Computed values

| crystal | system | functional | remark | segregation energy from a substitutional site in bulk MoSi2 (negative if bound) (most stable site) [eV] |
|---|---|---|---|---|
| S substituting for Mo at the (103)[010] symmetric tilt grain boundary in C11b MoSi2 | one solute atom per 0.99 nm² | RPBE | not checked against measurements | -1.09 |